Computed values

Q: What does evGW@r2SCAN give for rhombohedral Ba$_{3}$ZnSe$_{4}$ in R$\bar{3}$c ([0001] axis strained uniaxially by +0.8%)?
A: The theoretical smallest direct gap is 3.205 eV and the median energy of the optical transitions is 6.998 eV.

Task: estimate the r2SCAN+rVV10+SOC result for tetragonal Hg$_{8}$Ge in I4/mmm (cell parameters taken from Au$_{8}$Ge) (remark: doubtful).
Answer: density of states within about 0.2 eV of the Fermi level 0.250 states/eV per atom

Q: What does r2SCAN give for rhombohedral Be$_{2}$Zn$_{3}$S$_{5}$ in R3m ([0001] axis strained uniaxially by -1.2%)?
A: The energy relative to the unstrained cell is 1.257 meV/atom and the uniaxial stress, positive in tension is -1.794 GPa.

Task: estimate the LDA result for tetragonal WAl$_{4}$ in I4/m.
Answer: density of states within about 0.2 eV of the Fermi level 0.505 states/eV per atom